At the HSE06 hybrid DFT level, ScBiSr2O6 (P21/c) shows a calculated lowest direct bandgap of 3.83 eV and a calculated Eg^SOC of 3.75 eV.